{"compound": "half-Heusler TiCoAs", "space_group": "F-43m", "system": "at 10 GPa", "method": "DFT (PBEsol)", "average volume per atom [Å³ per atom]": 13}